{"compound": "amorphous InGaZnO₄", "system": "Zn atom (bonded to 4 O; to 5 O without the defect; 2.48 Å from the defect) at an O vacancy (charge 0; the missing O was bonded to 3 In and 1 Zn; nearest metals In at 1.5 Å, In at 2.0 Å, In at 2.4 Å, Zn at 2.5 Å and Zn at 3.1 Å)", "method": "r2SCAN", "remark": "such values missed their lab check; a learned potential made the glass", "quadrupole coupling C_Q of ⁶⁷Zn [MHz]": 22.9, "field-gradient asymmetry η": 0.69}